Calculated properties

| Formula | Space group | System | Method | Result |
|---|---|---|---|---|
| BeP2 | C2/c | carriers: electrons | a thermal average over PBEsol's bands (fitted to HSE06's) | HSE06 conductivity effective mass of electrons 0.448 m_0 |
| In3AlO6 | R-3 | carriers: electrons | a thermal average over PBEsol's bands (fitted to HSE06's) | HSE06 conductivity effective mass of electrons 0.268 m_0 |
| Cu2GaAlSe4 | I-4 | carriers: electrons | a thermal average over PBEsol's bands (fitted to HSE06's) | HSE06 conductivity effective mass of electrons 0.156 m_0 |
| normal spinel MgGa2O4 | - | carriers: electrons | a thermal average over PBEsol's bands (fitted to HSE06's) | HSE06 conductivity effective mass of electrons 0.317 m_0 |
| AlTe | P6_3/mmc | carriers: electrons | a thermal average over PBEsol's bands (fitted to HSE06's, with spin-orbit coupling) | HSE06 conductivity effective mass of electrons 0.432 m_0 |
| Zn4SiO6 | I-4 | carriers: electrons | a thermal average over PBEsol's bands (fitted to HSE06's) | HSE06 conductivity effective mass of electrons 0.319 m_0 |
| Th2CO2 | P-3m1 | carriers: both | a thermal average over PBEsol's bands (fitted to HSE06's, with spin-orbit coupling) | HSE06 conductivity effective mass of electrons 0.643 m_0; HSE06 hole conductivity mass m*_cond 2.075 m_0 |
| CdAl3As3Se | R3m | carriers: electrons | a thermal average over PBEsol's bands (fitted to HSE06's, with spin-orbit coupling) | HSE06 conductivity effective mass of electrons 0.259 m_0 |
| GeS2 | I-42d | carriers: electrons | a thermal average over PBEsol's bands (fitted to HSE06's, with spin-orbit coupling) | HSE06 conductivity effective mass of electrons 1.065 m_0 |
| CuHgZnAlS4 | I-4 | carriers: electrons | a thermal average over PBEsol's bands (fitted to HSE06's) | HSE06 conductivity effective mass of electrons 0.222 m_0 |
| 3C-SiC | F-43m | - | a thermal average over PBEsol's bands (fitted to HSE06's) | HSE06 conductivity effective mass of electrons 0.291 m_0 |
| MgSnN2 | R-3m | carriers: electrons | a thermal average over PBEsol's bands (fitted to HSE06's) | HSE06 conductivity effective mass of electrons 0.206 m_0 |
| 2H-MoSe2 | P6_3/mmc | carriers: electrons | a thermal average over PBEsol's bands (fitted to HSE06's, with spin-orbit coupling) | HSE06 conductivity effective mass of electrons 0.674 m_0 |
| α-MgH2 | P4_2/mnm | carriers: electrons | a thermal average over PBEsol's bands (fitted to HSE06's) | HSE06 conductivity effective mass of electrons 0.495 m_0 |
| delafossite AgAlO2 | R-3m | carriers: electrons | a thermal average over PBEsol's bands (fitted to HSE06's) | HSE06 conductivity effective mass of electrons 0.544 m_0 |
| LiTaIrGa | F-43m | carriers: electrons | a thermal average over PBEsol's bands (fitted to HSE06's, with spin-orbit coupling) | HSE06 conductivity effective mass of electrons 0.436 m_0 |